Computed values

According to r2SCAN+rVV10, In4S3 (Pnnm) (anion: S) has a hydrolysis reaction energy ΔE for H2S generation of 0.00 eV per H₂O.